Within r2SCAN+U, Zn2V4O9 (P-1) is found to have a mass per unit volume of 5.26 g/cm^3 and a formation energy ΔE_cp relative to the most competing phases of 58 meV/atom.
Within r2SCAN+rVV10, Pb2Mn3O8 (R-3m) is found to have a mass per unit volume of 6.79 g/cm^3, a formation energy ΔE_cp relative to the most competing phases of 52 meV/atom and an E_coh of 4.84 eV atom⁻¹.
Within GGA-PBEsol, TiTa2C2 (C2/c) is found to have a mass per unit volume of 11.56 g/cm^3, a formation energy ΔE_cp relative to the most competing phases of 89 meV/atom and an electronic DOS g(E_F) of 0.59 per eV per atom.
Within r2SCAN meta-GGA, Ti2Cu3 (P4/nmm) is found to have a mass per unit volume of 7.02 g/cm^3, a formation energy ΔE_cp relative to the most competing phases of 2 meV/atom, an E_coh of 4.34 eV atom⁻¹ and an electronic DOS g(E_F) of 0.31 per eV per atom.
Within r2SCAN meta-GGA, Hf12Zr24C36O (P2/m) (NM calculation) is found to have a mass per unit volume of 8.49 g/cm^3, an E_coh of 7.74 eV atom⁻¹ and an electronic DOS g(E_F) of 0.155 per eV per atom.
Within r2SCAN meta-GGA, PaFeAl (C2/m) is found to have a mass per unit volume of 9.66 g/cm^3, a formation energy ΔE_cp relative to the most competing phases of -72 meV/atom, an E_coh of 5.22 eV atom⁻¹ and an electronic DOS g(E_F) of 0.52 per eV per atom.
Within r2SCAN meta-GGA, SrNi2Ga2 (Fddd) is found to have a mass per unit volume of 6.13 g/cm^3, a formation energy ΔE_cp relative to the most competing phases of 30 meV/atom, an E_coh of 3.77 eV atom⁻¹ and an electronic DOS g(E_F) of 0.52 per eV per atom.
Within r2SCAN meta-GGA, Nb3SnH (Ama2) is found to have a mass per unit volume of 8.57 g/cm^3, a formation energy ΔE_cp relative to the most competing phases of -30 meV/atom, an E_coh of 5.27 eV atom⁻¹ and an electronic DOS g(E_F) of 0.28 per eV per atom.